TaMnCrS₆ (Cm) by DFT (PBEsol) (remark: doubtful: it includes the strain energy of another functional's geometry) => TaMn₂S₆–TaCr₂S₆ mixing energy (C2/m endmembers as reference) -10.49 meV/atom